Computed values

BaSrHfTiO6 (P4/mmm, No. 123)
functional: optB88-vdW
remark: doubtful: it includes the strain energy of another functional's geometry
relative energy E_rel (reference: P42/mmc ordering): -5.503 meV per atom